Simulation summary

Task: estimate the r2SCAN+U result for titanite-type MnSi₂O₅.
Answer: density ρ 4.08 g/cc and energy above the convex hull of competing phases 70 meV atom⁻¹

Q: What does DFT-r2SCAN give for Ca5La2N10 (space group C2/m)?
A: The density ρ is 4.09 g/cc, the energy above the convex hull of competing phases is 81 meV atom⁻¹, the cohesive energy per atom is 4.70 eV atom⁻¹ and the D(EF) is 0.34 per eV per atom.